Computed values

Q: What does DFT (r2SCAN) give for K3TlF4 in No. 221?
A: The orientationally averaged effective hole mass (harmonic average) is 0.575 m₀ and the maximum zone-centre phonon frequency ω_max of the modelled cell is 182.0 1/cm.

Task: estimate the PBEsol+U result for CrGaNbVO8 in Cm (remark: doubtful).
Answer: orientationally averaged effective hole mass (harmonic average) 3.479 m₀

Q: What does mBEEF give for CsLiPdF6 in No. 149 (remark: doubtful)?
A: The orientationally averaged effective hole mass (harmonic average) is 6.233 m₀.

Q: What does DFT (r2SCAN) give for SrMgO2 in No. 129 (remark: doubtful)?
A: The orientationally averaged effective hole mass (harmonic average) is 1.465 m₀.

Task: estimate the mBEEF result for Ba3Bi2 in No. 148 (remark: doubtful: the gap is so narrow that the bands may be inverted).
Answer: orientationally averaged effective hole mass (harmonic average) 0.130 m₀

Task: estimate the AM05 result for CuAgCl2 in No. 115.
Answer: orientationally averaged effective hole mass (harmonic average) 0.741 m₀, arithmetic mean of the Voigt and Reuss shear moduli 6.37 GPa, Hill-averaged Young's modulus 18.22 GPa, c11 54.06 GPa and c12 30.95 GPa

Q: What does DFT (r2SCAN) give for ordered Mg0.5Hg0.5S in No. 160?
A: The orientationally averaged effective hole mass (harmonic average) is 0.353 m₀ and the energy per atom referenced to the P-4m2 structure is 3.49 meV per atom.

Q: What does DFT-PBEsol give for LaInSe2 in No. 31?
A: The orientationally averaged effective hole mass (harmonic average) is 0.266 m₀, the arithmetic mean of the Voigt and Reuss shear moduli is 31.56 GPa, the Hill-averaged Young's modulus is 80.24 GPa, the Voigt-Reuss-Hill Poisson ratio ν_VRH is 0.271 and the longitudinal sound velocity vl (polycrystalline) is 3.899 km/s.